Computed values

[HISS] host Zn-O bond close to the interface of an amorphous Al2O3 film on amorphous InGaZn4O7, 0.1 Å into the amorphous InGaZn4O7 from interface 2, total charge 0, reaction: Zn-O + H2O → Zn-OH + H-O (remark: one path at one site in one model; the bonds that change differ from those named; an end point may not be fully relaxed; more than one step, with one saddle converged; the path dips below its end; not checked against measurements): reverse reaction barrier = 0.64 eV
[harmonic transition-state theory on rev-vdW-DF2] the reaction (Cp)* → cyclo[CCHCHCHCH]* + H* on Ru(10-11) (remark: this method missed its lab check on barriers): log10 k_f(200 °C) in s⁻¹ = 7.5, log10 k_f(300 °C) in s⁻¹ = 8.5, log10 k_f(400 °C) in s⁻¹ = 9.2, log₁₀(k_−1/s⁻¹), reverse step, per site with θ = 1 for each reacting adsorbate, T = 300 °C = 7.7
[rev-vdW-DF2] Cl adatom on freestanding 1L b-Sb (buckled antimonene) (remark: not checked against measurements): binding energy of the free neutral atom to the sheet (positive if bound) = 2.18 eV
[RPBE] a 3-atom Pt cluster on bare ZrN(100), unreacted with the surface (remark: the same calculation in r2SCAN+rVV10 missed its lab check; the program warned about an electronic state): energy of the heaped or upright form less the flat-lying form = 0.35 eV
[r²SCAN+rVV10//rev-vdW-DF2] CN* on Al-terminated θ-CuAl2(001), in-plane cell area 1.46 nm² (remark: not checked against measurements; the surface itself rearranges; may be far too high, as forms that rebuild the surface were set aside): average formation energy per adsorbate at a coverage of 9.6 nm⁻², relative to gas-phase CH4, NH3 and H2 = 2.77 eV
[optB88-vdW//r²SCAN+rVV10] a-Al2O3 (7.2 OH/nm²), Mo(CO)6 adsorbed on a full inhibitor layer of butyl(dimethylamino)dimethylsilane (bound by SiMe2(nBu)(NMe2) + H* → SiC6H15* + C2H7N; 2.7 per nm²), A = 1.11 nm² per cell (remark: not checked against measurements; one patch of a glass that a learned potential made; the slab has a lower form): ΔE_ads for the molecularly adsorbed state (negative = stable) = -0.65 eV
[ωB97X-D3(BJ)] product complex of the gas-phase protolysis Nb((CH3)3CN)(N(CH3)2)3 + HCl → Nb((CH3)3CN)(N(CH3)2)2Cl + HN(CH3)2, S = 0: scissile Nb–N bond distance = 2.41 Å, MBO of the Nb–N bond that breaks in the reaction = 0.34, scissile H–Cl bond distance = 2.63 Å, MBO of the H–Cl bond that breaks in the reaction = 0.00, distance between the Nb and Cl atoms that become bonded in the reaction = 2.46 Å, MBO of the Nb–Cl bond that forms in the reaction = 0.83
[LAK on r²SCAN geometries] non-crystalline InGaZnO4, In atom (bonded to 5 O; 3.79 Å from the defect) at an O vacancy holding two H (charge +2; as one H on metal and a hydroxyl; the missing O was bonded to 2 In and 1 Zn; nearest metals In at 2.0 Å, In at 2.3 Å, Zn at 2.7 Å, Ga at 3.4 Å and Ga at 3.6 Å) (remark: such values missed their lab check, which had only other elements; a learned potential made the glass; the structure isn't a minimum in HSE06): ¹¹⁵In quadrupole coupling C_Q (eQV_zz/h) = 214 MHz
[rev-vdW-DF2 on r²SCAN+rVV10 geometries] amorphous SiO2, one NH3 molecule, at one cell's bottleneck, in a ring of 9 Si and 9 O atoms, centred 2.48 Å from the nearest atom of the undisturbed glass, closest contact H to O 2.27 Å (remark: not checked against measurements; a learned potential made the glass): permeation energy barrier ΔE_perm (top of the easiest pathway through the glass, with the free gas as zero) = 0.06 eV, percolation barrier for diffusion through the glass, measured from the deepest site = 0.90 eV
[transition-state theory on ωB97M-V//PBE0-D3(BJ)] gas-phase reaction Bi(OtBu)3 + HF → BiF(OtBu)2 + tBuOH (remark: not checked against measurements; the reactants first form a complex; the barrier from the reactants' complex may be much higher): lg(k′/s⁻¹) at 200 °C and 100 Pa coreactant partial pressure, pseudo-first-order = 6.4, lg(k′/s⁻¹) at 300 °C and 100 Pa coreactant partial pressure, pseudo-first-order = 5.6, lg(k′/s⁻¹) at 400 °C and 100 Pa coreactant partial pressure, pseudo-first-order = 5.1
[r²SCAN+rVV10] Cu/Cu(100), single adatom at a close-packed step with alternating Cu and In edge atoms (remark: the adatom is metastable, as it's lower once it enters or rearranges the surface; the added element's arrangement is assumed): d_NN(Cu) at the step foot = 2.38 Å, net Bader charge at the bottom of the step = 0.00 e, unsigned Hirshfeld atomic spin moment at the foot of the step = 0.00 μB
[HSE06] V_O–Cl complex near the a-HfO2/a-InGaZn4O7 interface, distance from interface 1 into the amorphous HfO2: 0.2 Å (remark: one site in one model): total spin moment in charge state +1 = 0.00 μB, distance from the Cl atom to its nearest bonded neighbor, Zn, in the +1 charge state = 2.408 Å, IAO partial charge on Cl (charge state +1) = -0.33 e
[LDA on r²SCAN+rVV10 geometries] slab model of the orthorhombic Pbcn Hf0.5Zr0.5O2 (111) surface (free-standing, 4 cation layers), hkl relative to a 4.9 Å × 5.7 Å × 5.2 Å cell, alternating Hf and Zr cation planes, unpassivated (remark: not checked against measurements): relative energy of the parent bulk polymorph, referenced to bulk monoclinic P21/c = 194.4 meV per cation
[r²SCAN on r²SCAN+rVV10 geometries] clean GaAs(110), intact adsorbed EtOH, θ = 0.74 nm⁻²: vacuum-level shift upon adsorption (vs. the adsorbate-free surface) = -0.62 eV
[RPBE-D3//r²SCAN+rVV10] Si(100)-(2×1) with one H on each dimer atom and adsorbed Br2, coverage 0.85 per nm², reacted: split into 2 × Br (on Si), 1 Br-Br bond opened (remark: not checked against measurements; other products may be lower): reaction energy for chemisorption from the gas, with reaction at the surface (negative = exothermic) = -2.67 eV
[LAK + Boltzmann transport] Si-terminated CrB-type ScSi(110) with a flat, clean surface, cut with its top layer 0.60 Å above the next (Si) layer, primitive surface cell (remark: the same calculation in r2SCAN missed its lab check on pure metals): diffuse scattering fraction 1 - p (0 for specular scattering) = 0.665, surface-scattering contribution to the resistivity–thickness product per surface, thick-film limit, averaged over current directions = 17.45 μΩ cm nm, surface-scattering contribution to the resistivity–thickness product per surface, thick-film limit, current along [001] = 1.37 μΩ cm nm, surface-scattering contribution to the resistivity–thickness product per surface, thick-film limit, current along [1-10] = 33.61 μΩ cm nm, surface diffuseness 1 − p of the unrelaxed structure (0 = fully specular) = 0.664, resistivity increase due to surface scattering times film thickness, per surface, for thick films with specularity set to zero = 26.24 μΩ cm nm
[HSE06] sinoite (disilicon dinitride oxide), Co_i (remark: a lower state may be missing; this method missed its lab check): most positive stable charge = 2 e
[PBE0-D3(BJ)/SMD//B3LYP-D4] attack of OH⁻(aq) that breaks the Zr–O bond of Zr(OH)3-OSi(OH)3 (a cluster representing zirconium silicate), 3 additional explicit water molecules, 1 M etchant, hydrolysis (remark: this method missed its lab check; includes the metal's uptake of water; the metal may hold too few waters; forms with a further bridge, which can be much lower, were left out): Gibbs energy change ΔG for forming the prereaction complex from the separated reactants at 25 °C = -61.8 kJ mol⁻¹, activation free energy ΔG‡ for breaking the Zr-O bond at 25 °C (referenced to infinitely separated reactants) = -22.8 kJ mol⁻¹, product-complex free energy at 25 °C, referenced to the free reactants = -42.0 kJ mol⁻¹
[transition-state theory on optB88-vdW//r²SCAN+rVV10] hydroxylated m-ZrO2(-111) with 4.5 bridging OH/nm², tetrakis(dimethylamido)zirconium adsorbed on a full inhibitor layer of bis(dimethylamino)dimethylsilane (bound by SiMe2(NMe2)2 + H* → SiC4H12N* + C2H7N; 2.3 per nm²), less one molecule per cell,, A = 1.33 nm² per cell (remark: not checked against measurements; with estimated vibrations): Arrhenius desorption activation energy of the intact molecule at 250 °C = 1.97 eV, log10(k_des/s⁻¹) for molecular desorption at 150 °C = 1.8, log10(k_des/s⁻¹) for molecular desorption at 250 °C = 6.3, log10(k_des/s⁻¹) for molecular desorption at 350 °C = 9.3
[RPBE//rev-vdW-DF2] AlHF2 adsorbed on Rh(111) (remark: the same calculation in rev-vdW-DF2 missed its lab check on binding energies; a bond is so stretched that an adsorbate may be little more than its pieces): harmonic ΔG_ads at 200 °C, 10 Pa = -0.51 eV, harmonic ΔG_ads at 300 °C, 10 Pa = -0.27 eV, harmonic ΔG_ads at 400 °C, 10 Pa = -0.03 eV
[HSE06 on r²SCAN geometries] a-In–Ga–Zn–O with cation ratio In:Ga:Zn = 1:3:6, Zn atom (bonded to 5 O; 3.98 Å from the defect) at interstitial H (charge -1; as a hydroxyl; nearest metals Zn at 2.4 Å, Zn at 2.5 Å, Ga at 2.8 Å, Ga at 2.9 Å and Zn at 2.9 Å) (remark: such values missed their lab check; a learned potential made the glass; it may ionize in a larger cell; metals trap two of the electrons, and in HSE06 such forms are almost never as stable as charge +1): ⁶⁷Zn NQCC (C_Q) = -10.6 MHz
[r²SCAN] a-In–Ga–Zn–O with cation ratio In:Ga:Zn = 3:1:1, Ga atom (bonded to 4 O; to 5 O without the defect; 2.78 Å from the defect) at interstitial H (charge -1; as a hydroxyl; nearest metals Ga at 2.4 Å, Zn at 2.7 Å, Ga at 2.8 Å, Zn at 2.8 Å and Zn at 3.0 Å) (remark: such values missed their lab check; a learned potential made the glass; it may ionize in a larger cell; metals trap two of the electrons, and in HSE06 such forms are almost never as stable as charge +1; includes a lasting rearrangement of the glass): C_Q (e²qQ/h) of ⁷¹Ga = 22.4 MHz, quadrupolar asymmetry parameter η_Q = 0.65
[HSE06 ΔSCF on r²SCAN geometries] baddeleyite-type hafnium oxide, C_O–C_O, charge -2, on the O site with 4 Hf at 2.14 to 2.25 Å and the O site with 3 Hf at 2.04 to 2.14 Å, atom: C with 1 C at 1.55 Å and 4 Hf at 2.11 to 2.25 Å, part of the defect (remark: such values missed their lab check): C 1s core-level shift with respect to the carbon interstitial in the +4 charge state = -10.91 eV
[HSE06 on r²SCAN+rVV10 geometries] layered hexagonal (held flat) AlN with Zn on 4.17% of the cation sites and Si on 4.17% of the cation sites, stress-free, one quasi-random Al44Zn2Si2N48 cell (remark: not checked against measurements): valence-band maximum relative to that of the wurtzite phase, aligned at the anions = 0.85 eV, conduction band edge position relative to the wurtzite conduction band edge, aligned at the anions = 0.22 eV